DFT results

Formula & System & Method & Remark & Result \\
\hline
amorphous In-Ga oxide (In:Ga = 1:2) & Ga atom (bonded to 5 O; to 4 O without the defect; 2.37 Å from the defect) at an O vacancy (charge +2; the missing O was bonded to 1 In and 2 Ga; nearest metals In at 2.1 Å, Ga at 2.2 Å, Ga at 2.4 Å, Ga at 3.0 Å and Ga at 3.7 Å) & DFT-r2SCAN & such values missed their lab check; a learned potential made the glass; includes a lasting rearrangement of the glass; the sign means little, as η is near 1 & C_Q (e²qQ/h) of ⁷¹Ga 26.0 MHz; asymmetry parameter of the nuclear quadrupole interaction 0.98 \\
amorphous 1:4:1 indium-gallium-zinc oxide & Ga atom (bonded to 4 O at 1.81 to 1.89 Å) (the 2nd highest in coupling of 4 such), defect-free quenched configuration #3 & LAK on r2SCAN geometries & such values missed their lab check; a learned potential made the glass & C_Q (e²qQ/h) of ⁷¹Ga 21.5 MHz \\
gallium zinc oxide (amorphous, 5 Ga per 1 Zn) & Ga atom (bonded to 5 O; to 4 O without the defect; 3.84 Å from the defect) at an O vacancy (charge +2; the missing O was bonded to 3 Ga; nearest metals Ga at 1.8 Å, Ga at 1.9 Å, Ga at 2.6 Å, Ga at 3.2 Å and Ga at 3.3 Å) & DFT-r2SCAN & such values missed their lab check; a learned potential made the glass; includes a lasting rearrangement of the glass & C_Q (e²qQ/h) of ⁷¹Ga 28.2 MHz; asymmetry parameter of the nuclear quadrupole interaction 0.47 \\
gallium zinc oxide (amorphous, 1 Ga per 2 Zn) & Ga atom (bonded to 4 O at 1.83 to 1.89 Å) (the higher in coupling of 2 such), defect-free quenched configuration #5 & LAK on r2SCAN geometries & such values missed their lab check; a learned potential made the glass & C_Q (e²qQ/h) of ⁷¹Ga 14.2 MHz \\
amorphous In-Ga oxide (In:Ga = 1:5) & Ga atom (bonded to 5 O; 3.89 Å from the defect) at interstitial H (charge +1; as a hydroxyl; nearest metals Ga at 2.3 Å, In at 2.4 Å, Ga at 2.5 Å, In at 2.7 Å and Ga at 2.8 Å) & DFT-r2SCAN & such values missed their lab check; a learned potential made the glass; the sign means little, as η is near 1 & C_Q (e²qQ/h) of ⁷¹Ga -9.4 MHz; asymmetry parameter of the nuclear quadrupole interaction 1 \\
amorphous Ga-Zn oxide (Ga:Zn = 1:1) & Ga atom (bonded to 4 O; 3.46 Å from the defect) at interstitial H (charge +1; as a hydroxyl; nearest metals Ga at 2.3 Å, Zn at 2.4 Å, Zn at 2.5 Å, Ga at 2.7 Å and Ga at 2.8 Å) & DFT-r2SCAN & such values missed their lab check; a learned potential made the glass & C_Q (e²qQ/h) of ⁷¹Ga 36.1 MHz; asymmetry parameter of the nuclear quadrupole interaction 0.11 \\
Ga2O3 (amorphous) & Ga atom (bonded to 5 O; 2.79 Å from the defect) at interstitial H (charge +1; as a hydroxyl; nearest metals Ga at 2.4 Å, Ga at 2.5 Å, Ga at 2.8 Å, Ga at 3.0 Å and Ga at 3.1 Å) & HSE06 on r2SCAN geometries & such values missed their lab check; a learned potential made the glass; includes a lasting rearrangement of the glass & C_Q (e²qQ/h) of ⁷¹Ga -16.9 MHz \\
amorphous 1:2:1 indium-gallium-zinc oxide & Ga atom (bonded to 5 O; 3.98 Å from the defect) at an O vacancy with two H 2.2 and 4.7 Å away (charge +2; as one H on metal and a hydroxyl; the missing O was bonded to 2 In, 1 Ga and 1 Zn; the metals nearest to the vacant site are Zn at 2.0 Å, Ga at 2.1 Å, In at 2.5 Å, In at 2.9 Å and Ga at 3.2 Å) & HSE06 on r2SCAN geometries & such values missed their lab check; a learned potential made the glass & C_Q (e²qQ/h) of ⁷¹Ga 15.2 MHz \\